DFT results

When an O atom (bonded to 3 Ga; 3.97 Å from the defect) at interstitial H (charge -1; as a hydroxyl; nearest metals Ga at 2.4 Å, In at 2.4 Å, Zn at 2.4 Å, In at 2.7 Å and Ga at 3.4 Å) in amorphous InGaZnO4 quenched at 3 K/ps is calculated with HSE06 on r2SCAN geometries (remark: such values missed their lab check; a learned potential made the glass; metals trap two of the electrons, and in HSE06 such forms are almost never as stable as charge +1; includes a lasting rearrangement of the glass), the C_Q (e²qQ/h) of ¹⁷O is 4.73 MHz.